First-principles data

[LAK + Landauer transport] Σ31 (651)[-111] symmetric tilt grain boundary in rock-salt TiN (remark: the same calculation in r2SCAN missed its lab check on pure metals' clean boundaries): specific resistance = 0.682 fΩ m², mean electron reflection probability = 46.4 %, Landauer conductance per area = 0.6804 ×10¹⁵ S/m²
[rev-vdW-DF2] scission of surface-bound CHCNC into surface-bound CHC and CN on the Al/Ir termination of IrAl(110) (remark: not checked against measurements): reaction energy (each species adsorbed separately) = -0.33 eV
[a collision-limit estimate on PBE0-D3(BJ)] gas-phase reaction W(OH)5 → W(OH)4 + OH (remark: not checked against measurements): log10 of an upper bound on the high-pressure rate constant in s⁻¹ (200 °C) = -25.9, log10 of an upper bound on the high-pressure rate constant in s⁻¹ (300 °C) = -18.2, log10 of an upper bound on the high-pressure rate constant in s⁻¹ (400 °C) = -12.9
[ωB97M-V/SMD//B3LYP-D4] aqueous-phase scission of the zirconium–oxygen bond in ZrF3-OZr(OH)3 (a molecular model for ZrO2) by HCl, microsolvated by 3 additional H2O, c(preassociated etchant) = 1 mol/L, entering ligand first adds to the metal center (remark: this method missed its lab check; the change with temperature is unreliable; the metal has fewer neighbors than in many solids, so may react far more easily than its film; the metal may hold too few waters; ωB97M-V's barriers on metals are below measured ones; forms with a further bridge, which can be much lower, were left out): Gibbs energy barrier at 80 °C (largest rise from the reactants or any minimum reached first, even off the path) = 61.3 kJ/mol, log10 of the Eyring rate per bond in s⁻¹ (80 °C, 1 mol/L of preassociated etchant) = 3.8
[rev-vdW-DF2//r2SCAN+rVV10] SiMe2(NMe2)2 adsorbed on 4H-SiC(0001), with one OH on each top Si atom, associative (non-dissociative) adsorption at 1.02 nm⁻² (remark: not checked against measurements; an idealized termination): adsorption energy (negative if bound) = -0.51 eV
[HSE06 on r2SCAN geometries] 3C-SiC (F-43m) with Sn on 1.56% of the C sites (7.6×10²⁰ cm⁻³), periodic array of neutral dopants, at the undoped r2SCAN lattice, no spin-orbit coupling (remark: not checked against measurements): band velocity relative to the undoped band's (corrected for the array's band folding, conduction band, at the level that one electron per dopant would reach) = 1, spectral weight kept by the unfolded band (conduction band, at the level that one electron per dopant would reach) = 92 %, share of the band on Sn (conduction band, at the level that one electron per dopant would reach) = 2.6 %, share of the band on the replaced atom before doping (conduction band, at the level that one electron per dopant would reach) = 0.4 %
[r2SCAN on r2SCAN+rVV10 geometries] amorphous SiO2 bearing 4.1 OH groups per square nanometer, N atom (in a molecule with no bond to the surface; bonded to 2 C and Si; accepting an H bond from O) of intact adsorbed SiMe3(NMe2), surface coverage 0.69 nm⁻² (remark: one small patch, and a learned potential made the glass; the surface is metastable, as it has a lower form): Bader charge of N (ground state) = -1.46 e, Bader charge of N (with the core hole, counting its charge) = -1.31 e, adsorbate's gain of Bader electrons with the core hole (which overstates the charge transfer) = 0.12
[BEEF-vdW on rescaled rev-vdW-DF2 geometries] Mg in place of one Nb atom 3.3 Å below the Si-terminated NbSi2(10-12) surface (remark: the same calculation in rev-vdW-DF2 missed its lab check on pure metals): substitution energy (Mg taken from solid Mg, Nb returned to solid Nb) = 2.63 eV, segregation energy (from the like site 4.1 Å deep, negative if this site is favored) = -0.34 eV
[DFT-r2SCAN] low-density amorphous InGaZnO4 (5.24 g/cm³), Ga atom (neighbours O at 1.82, 1.83, 1.88 and 1.89 Å; nearest metal Zn at 3.16 Å; 4.67 Å from the defect) at an O vacancy (charge +1; the missing O was bonded to 1 Ga and 2 Zn; nearest metals Ga at 1.8 Å, Zn at 2.0 Å, Zn at 2.2 Å, Zn at 3.0 Å and Ga at 3.6 Å) (remark: not checked against measurements; a learned potential made the glass; this method's Ga and In couplings were 30 to 70% too small in two measured radicals; the isotropic part lacks core polarization; this form is never the stable one in HSE06): isotropic ⁶⁹Ga hyperfine coupling = 83.9 MHz, principal ⁶⁹Ga hyperfine value (smallest in size) = 80.5 MHz, principal ⁶⁹Ga hyperfine value (middle in size) = 80.6 MHz, principal ⁶⁹Ga hyperfine value (largest in size) = 90.7 MHz
[r2SCAN + SOC + Boltzmann transport with a constant mean free path] antiperovskite La3AlC, relaxed using the r2SCAN functional (remark: not checked against measurements): transverse orbital magnetoresistance Δρ/ρ (averaged over three axes, with field times mean free path at 100 T nm) = 3.4 %, transverse orbital magnetoresistance Δρ/ρ (averaged over three axes, with field times mean free path at 1000 T nm) = 79 %, longitudinal orbital magnetoresistance Δρ/ρ (averaged over three axes, with field times mean free path at 100 T nm) = 1.6 %, longitudinal orbital magnetoresistance Δρ/ρ (averaged over three axes, with field times mean free path at 1000 T nm) = 18 %
[PBEsol (partly with r2SCAN force constants) + T-matrix and Boltzmann transport] β-trisilicon tetranitride, H_{N} center, 2c position of the N sublattice (on the triad axis), uncharged, H displaced from the site on relaxation, 1E20 defects/cm3 (remark: the same calculation in r2SCAN missed its lab check; this method makes the pure crystal's conductivity far too high; rough, as an atom is too loosely held to be harmonic): mean phonon-defect scattering rate from the mass change alone (2 THz) = 0.031 ns⁻¹, mean phonon-defect scattering rate from the mass change alone (3 THz) = 0.19 ns⁻¹, mean phonon-defect scattering rate from the mass change alone (4 THz) = 0.36 ns⁻¹, mean phonon-defect scattering rate from the mass change alone (6 THz) = 2.2 ns⁻¹, mean phonon-defect scattering rate from the mass change alone (8 THz) = 11 ns⁻¹, mean phonon-defect scattering rate from the mass change alone (12 THz) = 25 ns⁻¹
[rev-vdW-DF2] Al–ligand bond cleavage in Al(N(CH3)2)2* yielding Al(N(CH3)2)* and N(CH3)2* on the Al/Rh-terminated RhAl(110) slab (remark: this method puts whole depositions too far uphill): reaction energy (each species adsorbed separately) = 0.41 eV